Compound, Space group, Case, Functional, Remark, Result
KHf2N3, #194, -, r²SCAN, -, formation energy -1.61 eV/atom
(001)-oriented TiAg6Al2 surface, #139, -, the study of adsorption in HSE06+D4 (starting from r2SCAN's structures), -, adsorption energy of O by HSE06+D4 1.08 eV
Hf6Pd16Ga7, #225, interstitial C, r²SCAN, -, binding energy of one added C atom 1.58 eV; volume that one added C atom takes up -0.8 Å³; change of the cell's net moment with one C atom added 0.00 μB
BaSrTh2Sc4Pt2Ge2N2, #51, -, r²SCAN, -, surface energy of the lowest termination of the easiest face 0.30 J/m²; work function of the lowest termination of the easiest face 1.59 eV
Na4Li2PtAs4, #128, face: (0 0 1), "a learned potential, on slabs that it relaxed and DFT didn't", -, "mean surface energy of the equilibrium shape, from slabs that a learned potential relaxed and DFT didn't 0.35 J/m²; share of the equilibrium shape on its main form of face, from slabs that a learned potential relaxed and DFT didn't 61 %; flatness of the equilibrium shape, from slabs that a learned potential relaxed and DFT didn't 1.13; elongation of the equilibrium shape, from slabs that a learned potential relaxed and DFT didn't 1; sphericity of the equilibrium shape, from slabs that a learned potential relaxed and DFT didn't 0.91; share of the equilibrium shape on {001}, from slabs that a learned potential relaxed and DFT didn't 11 %"
(110)-oriented Cr3O5 surface, #63, -, r²SCAN, -, adsorption energy of whole H2O in r2SCAN -1.09 eV
CuTcO4, #227, -, r2SCAN+U, -, density 4.70 g/cm³; energy above competing phases 44 meV/atom
Cd2ZnBeTe4, #82, interstitial H, r²SCAN, may include the filling of a band, binding energy of one added H atom -1.87 eV
Y3InAs2Te2, #156, -, r²SCAN, -, volume 28.9 Å³/atom
AgBi2Te4, #12, -, r2SCAN+rVV10, -, bulk modulus 36 GPa
Li6O2Te, Pnma, -, r²SCAN, -, bulk modulus 48 GPa
AgO, I41/a, (110) surface, r²SCAN, -, work function 5.85 eV